Simulation summary

Crystal & System & Method & Remark & Result \\
\hline
TaCl$_{5}$ on an initially clean (110) surface of RuAl & coverage 1.00 per nm², intact & rev-vdW-DF2 & at best metastable, as a reacted form is lower in r2SCAN+rVV10 & shortest bond length between an Ta atom of the adsorbate and an Al atom of the surface 2.63 Å \\
Ta(CO)$_{4}$/Al$_{3}$Ta(110) (Al-terminated) & - & rev-vdW-DF2 & - & closest Ta(ads)–Al(surf) contact 2.66 Å; shortest Ta_ads–Ta_surf distance 3.38 Å; closest C(ads)–Ta(surf) contact 2.16 Å; closest C(ads)–Al(surf) contact 2.21 Å; closest O(ads)–Al(surf) contact 1.86 Å; longest Ta-C bond length in the adsorbate 2.36 Å \\